Simulation summary

r2SCAN with HSE06's shift run on glassy Si–Al–B–Zr–O (11.9 at.% Si, 11.5 at.% Al, 11.5 at.% B, 2.2 at.% Zr and 62.8 at.% O) (remark: a learned potential made the glass) finished: calculated Tauc gap = 6.046 eV, refractive index at 633 nm = 1.579
r2SCAN with HSE06's shift run on amorphous Hf61La21Lu18 oxide (remark: a learned potential made the glass) finished: calculated Tauc gap = 5.490 eV, refractive index at 633 nm = 2.045
r2SCAN with HSE06's shift run on glassy Al–Nb–Te–O (11.8 at.% Al, 3.8 at.% Nb, 19.1 at.% Te and 65.3 at.% O) (remark: a learned potential made the glass) finished: calculated Tauc gap = 3.805 eV, refractive index at 633 nm = 1.992
r2SCAN with HSE06's shift run on glassy Al–Si–O–N (31.1 at.% Al, 11.5 at.% Si, 32.7 at.% O and 24.7 at.% N) (remark: a learned potential made the glass) finished: calculated Tauc gap = 4.785 eV, refractive index at 633 nm = 1.839
r2SCAN with HSE06's shift run on amorphous Ge28Ga26Se46 (remark: a learned potential made the glass; this method failed a lab check: Tauc gap, between like materials) finished: calculated Tauc gap = 0.978 eV
r2SCAN with HSE06's shift run on glassy GaGeSe (atomic ratio Ga:Ge:Se = 25:40:35) (remark: a learned potential made the glass; this method failed a lab check: Tauc gap, between like materials) finished: calculated Tauc gap = 0.945 eV
r2SCAN with HSE06's shift run on glassy Hf–Al–Nb–O (18.6 at.% Hf, 13.7 at.% Al, 2.8 at.% Nb and 64.9 at.% O) (remark: a learned potential made the glass) finished: calculated Tauc gap = 4.568 eV, refractive index at 633 nm = 1.971
r2SCAN with HSE06's shift run on glassy Si–B–Al–Y–O (25.2 at.% Si, 4.2 at.% B, 3.1 at.% Al, 2.4 at.% Y and 65 at.% O) (remark: a learned potential made the glass) finished: calculated Tauc gap = 6.840 eV, refractive index at 633 nm = 1.512
r2SCAN with HSE06's shift run on amorphous Al72B28 oxynitride with 36% N (remark: a learned potential made the glass) finished: calculated Tauc gap = 5.101 eV, refractive index at 633 nm = 1.796
r2SCAN with HSE06's shift run on glassy SbTeSe (atomic ratio Sb:Te:Se = 29:63:8) (remark: a learned potential made the glass; this method failed a lab check: Tauc gap, between like materials) finished: calculated Tauc gap = 0.567 eV
r2SCAN with HSE06's shift run on glassy AsSe (atomic ratio As:Se = 28:72) (remark: a learned potential made the glass; this method failed a lab check: Tauc gap, between like materials) finished: calculated Tauc gap = 1.509 eV
r2SCAN with HSE06's shift run on glassy Si–Al–O–N (26.2 at.% Si, 14.7 at.% Al, 28.4 at.% O and 30.7 at.% N) (remark: a learned potential made the glass) finished: calculated Tauc gap = 5.031 eV, refractive index at 633 nm = 1.823
r2SCAN with HSE06's shift run on glassy GeSbSe (atomic ratio Ge:Sb:Se = 10:35:55) (remark: a learned potential made the glass; this method failed a lab check: Tauc gap, between like materials) finished: calculated Tauc gap = 1.118 eV
r2SCAN with HSE06's shift run on amorphous La68Sc32 oxide (remark: a learned potential made the glass) finished: calculated Tauc gap = 5.117 eV, refractive index at 633 nm = 2.082
r2SCAN with HSE06's shift run on amorphous Si84Al16 oxynitride with 10% N (remark: a learned potential made the glass) finished: calculated Tauc gap = 6.385 eV, refractive index at 633 nm = 1.532
r2SCAN with HSE06's shift run on glassy Si–Al–Y–O (20.5 at.% Si, 12.2 at.% Al, 3.2 at.% Y and 64.1 at.% O) (remark: a learned potential made the glass) finished: calculated Tauc gap = 6.535 eV, refractive index at 633 nm = 1.591
r2SCAN with HSE06's shift run on amorphous B32Ge23Zr23Si22 oxide (remark: a learned potential made the glass) finished: calculated Tauc gap = 5.692 eV, refractive index at 633 nm = 1.684
r2SCAN with HSE06's shift run on glassy Si–B–Ca–O–N (33.5 at.% Si, 6 at.% B, 3.4 at.% Ca, 12.6 at.% O and 44.5 at.% N) (remark: a learned potential made the glass) finished: calculated Tauc gap = 4.731 eV, refractive index at 633 nm = 1.920
r2SCAN with HSE06's shift run on amorphous Si40Ge28Se19Te13 (remark: a learned potential made the glass; this method failed a lab check: Tauc gap, between like materials) finished: calculated Tauc gap = 0.820 eV
r2SCAN with HSE06's shift run on glassy Hf–Mg–O (25.1 at.% Hf, 12.4 at.% Mg and 62.5 at.% O) (remark: a learned potential made the glass) finished: calculated Tauc gap = 5.495 eV, refractive index at 633 nm = 1.991
r2SCAN with HSE06's shift run on glassy Al–La–Hf–O (14.3 at.% Al, 12.1 at.% La, 11.3 at.% Hf and 62.3 at.% O) (remark: a learned potential made the glass) finished: calculated Tauc gap = 5.662 eV, refractive index at 633 nm = 1.928
r2SCAN with HSE06's shift run on glassy Al–Mg–O–N (32.5 at.% Al, 10.8 at.% Mg, 51 at.% O and 5.7 at.% N) (remark: a learned potential made the glass) finished: calculated Tauc gap = 4.705 eV, refractive index at 633 nm = 1.714
r2SCAN with HSE06's shift run on glassy Bi–Al–Ti–Ge–O (23.3 at.% Bi, 5.7 at.% Al, 5 at.% Ti, 4.2 at.% Ge and 61.8 at.% O) (remark: a learned potential made the glass) finished: calculated Tauc gap = 3.527 eV, refractive index at 633 nm = 2.253
r2SCAN with HSE06's shift run on glassy Ta–La–Al–O (19.4 at.% Ta, 7.7 at.% La, 5.2 at.% Al and 67.7 at.% O) (remark: a learned potential made the glass) finished: calculated Tauc gap = 4.873 eV, refractive index at 633 nm = 2.055